{"formula": "SiO2(101) (α-cristobalite) terminated by 2.4 OH and 2.4 trimethylsilyloxy groups per nm²", "case": "band of the rock of CH3 bonded to Si (mixed with the antisymmetric Si-C stretch of CH3 bonded to Si; motion of the slab's own bonds; the 2nd highest in wavenumber of 3 such; 6 modes per cell) at the reacting site after the step O-H* + SiMe3(NMe2) → O-SiMe3* + HNMe2, 1.6 nm² surface cell", "xc": "PBEsol", "remark": "not checked against measurements; one of several forms of this termination; the product may have lower forms; less sure, as it couples to atoms that were held", "infrared intensity (per cell, field normal to the surface) [km/mol]": 29}